1. sodium chloride NaCl3 [Pnma, #62]: DFT (r2SCAN) (remark: has imaginary modes; without LO-TO splitting) ω_max(Γ) 369 cm^-1
2. rubidium manganese hydride Rb3MnH5 [I4/mcm, #140]: r2SCAN and HSE06 vibrational frequency with the highest IR intensity 475 cm^-1, I_IR of the strongest band 2838 km/mol, combined IR intensity of all vibrational modes 10272 km/mol, maximum polar LO phonon wavenumber 1415 cm^-1
3. zirconium copper silicide Zr3Cu4Si6 [I4/mmm, #139]: DFT (r2SCAN) phonon free energy F_ph(50 K) 43 meV per atom, phonon free energy F_ph(100 K) 42 meV per atom, phonon free energy F_ph(200 K) 29 meV per atom, phonon free energy F_ph(298 K) 7 meV per atom, phonon free energy F_ph(600 K) -101 meV per atom, phonon free energy F_ph(1000 K) -303 meV per atom
4. gadolinium molybdenum oxide Gd6MoO12 [R-3, #148], at T = 600 K: DFT (r2SCAN) 50% thermal conductivity accumulation frequency 45 cm^-1, 90% thermal conductivity accumulation frequency 163 cm^-1
5. barium lanthanum manganese sulfide BaLa2MnS5 [I4/mcm, #140]: r2SCAN and HSE06 static relative permittivity 22
6. Cu2(PO4)F [C2/c], at 300 K: DFT (r2SCAN) single-grain lattice thermal conductivity κ_l (a axis, 100 nm grain) 1.4 W m-1 K-1, lattice thermal conductivity along the b axis within a single 100 nm grain 1.5 W m-1 K-1, intragrain lattice thermal conductivity along c for a grain size of 100 nm 1.3 W m-1 K-1
7. manganese chromium vanadium selenide MnCrVSe4 [Cm, #8]: DFT (r2SCAN) (remark: without LO-TO splitting) ω_max(Γ) 266 cm^-1
8. Sc3Sb2Te [P63/mmc, #194]: r2SCAN+rVV10 distance between the nearest scandium and antimony atoms 2.87 Å, distance between the nearest scandium and tellurium atoms 3.01 Å
9. TlSe-type In0.5Ga0.5Te, n-type conduction: r2SCAN + spin-orbit coupling (remark: The undoped crystal's own electrons and holes change the coefficient by 10 μV/K or more up to 10²⁰ per cm³ at 300 K, up to 10²⁰ at 600 K and up to 10²⁰ at 900 K, and the second set's often at heavier doping and lower temperature too. Those values hang on the overlap, and on giving electrons and holes the same relaxation time. r2SCAN can close a real gap. HSE06 gives these bands a gap of 0.05 eV) S (900 K, doping 1e+18 cm⁻³) -38 μV K⁻¹, S (900 K, doping 1e+19 cm⁻³) -43 μV K⁻¹, S (900 K, doping 1e+20 cm⁻³) -91 μV K⁻¹, S (900 K, doping 1e+21 cm⁻³) -70 μV K⁻¹
10. silver cadmium aluminum telluride AgCd2AlTe4 [I-42m, #121], n-type conduction: r2SCAN + spin-orbit coupling peak relaxation-time-normalized power factor at 300 K 1.3 ×10¹⁰ W/(m K² s), peak relaxation-time-normalized power factor at 600 K 3.6 ×10¹⁰ W/(m K² s), peak relaxation-time-normalized power factor at 900 K 9.9 ×10¹⁰ W/(m K² s)
11. Ca4P2Se [Fd-3m, #227], n-type conduction: HSE06 + spin-orbit coupling S (300 K, doping 1e+18 cm⁻³) -388 μV K⁻¹, S (300 K, doping 1e+19 cm⁻³) -199 μV K⁻¹, S (300 K, doping 1e+20 cm⁻³) -63 μV K⁻¹
12. LaGaOS2 [Pca21, #29]: hybrid DFT (HSE06) high-frequency dielectric constant 5.17, index of refraction (n) 2.27, Δn 0.069, optical reflectivity at photon energies below E_g 0.151, electronic polarizability 14.0 Å³ per formula unit
13. ordered Ag3Ta0.5Nb0.5S4 [P-4m2, #115]: r2SCAN+rVV10 (remark: without LO-TO splitting) ω_max(Γ) 397 cm^-1
14. orthorhombic NdCrO3, at T = 300 K: r2SCAN+U percentage ratio of third-order to harmonic forces under classical thermal sampling 14, 100 × τ_4ph⁻¹/τ_total⁻¹ for heat-carrying modes 5, coherences' conductivity κ_C as a percentage of total lattice thermal conductivity 4
15. double perovskite Sr2YRuO6, at T = 300 K: DFT (r2SCAN) 50% thermal conductivity accumulation frequency 61 cm^-1, 90% thermal conductivity accumulation frequency 183 cm^-1
16. CaGe(BO3)2 [R-3, #148], at T = 300 K: DFT (r2SCAN) single-grain lattice thermal conductivity κ_l (a axis, 100 nm grain) 10 W m-1 K-1, lattice thermal conductivity along the b axis within a single 100 nm grain 10 W m-1 K-1, intragrain lattice thermal conductivity along c for a grain size of 100 nm 4.8 W m-1 K-1